We ran DFT-r2SCAN on LaRuGe2Si (space group I4mm, No. 107) and found that its B0 is 108 GPa. When Rb2BaCr2O8 (space group R-3m, No. 166) is calculated with DFT-r2SCAN, the B0 is 40 GPa. We ran r2SCAN+U on LaCrSeO6 (space group P-31c, No. 163) and found that its B0 is 156 GPa. We ran DFT-r2SCAN on Ca2BiTaO6 (space group Cmc21) and found that its B0 is 61 GPa.